Simulation summary

compound	case	functional	remark	quadrupole coupling C_Q of ¹⁷O [MHz]
InGaZnO4 in the amorphous phase	O atom (bonded to 1 In, 2 Ga and 2 Zn; 3.04 Å from the defect) at interstitial H (charge -1; as H on metal; nearest metals Zn at 1.7 Å, Ga at 1.9 Å, In at 3.0 Å, In at 3.3 Å and Zn at 3.4 Å)	HSE06 on r²SCAN geometries	such values missed their lab check; a learned potential made the glass; usually not the lowest form at this charge	2.43